## gaseous Fe(CO)2, name: dicarbonyliron
ωB97M-V//ωB97X-D3(BJ) results
Fe 3d character of the vertically ionized orbital: 59 %
Fe 4s character of the vertically ionized orbital: 40 %
rms radius of the orbital vacated by ionization without geometry relaxation: 1.4 Å

## gaseous FeH(CO)4, name: tetracarbonylhydridoiron
ωB97M-V//ωB97X-D3(BJ) results
Fe 3d character of the vertically ionized orbital: 58 %
C 2p character of the vertically ionized orbital: 18 %
O 2p character of the vertically ionized orbital: 9 %
C 2s character of the vertically ionized orbital: 8 %
fraction of the vertically ionized orbital outside the occupied free-atom shells: 5 %
rms radius of the orbital vacated by ionization without geometry relaxation: 1.4 Å